First-principles data

With ωB97X-D3(BJ), we obtain for gaseous ZrCl3(dmae)⁻ (doublet, anion of: trichloro(2-dimethylaminoethoxo)zirconium) a minimum Cl-Zr-N angle of 82 °, a maximum Cl–Zr–N valence angle of 157 °, a minimum Cl-Zr-O angle of 98 °, a maximum Cl–Zr–O valence angle of 144 ° and a nitrogen–zirconium–oxygen angle of 72 °.